DFT (PBEsol) gives Pd4Pt4In in I4/mmm, #139 an average volume per atom of 15 A^3/atom.
r2SCAN+SOC gives NbRhAu in I4mm, #107 an average volume per atom of 16 A^3/atom.
DFT (PBEsol) gives Ag3Cl5 in C2/m, #12 an average volume per atom of 24 A^3/atom.
DFT (r2SCAN) predicts that Be3CuSe2Te2 in C2, #5 has an average volume per atom of 21 A^3/atom.
r2SCAN+rVV10 gives VSnS4 in Pmn2_1, #31 an average volume per atom of 21 A^3/atom.
DFT (r2SCAN) predicts that LaTl5S4 in C2/m, #12 has an average volume per atom of 31 A^3/atom.
r2SCAN+D3(BJ) predicts that Nb2CSe2 in P-3m1, #164 has an average volume per atom of 17 A^3/atom.
DFT-LDA gives PtNiSi2 in P2_1/m, #11 an average volume per atom of 13 A^3/atom.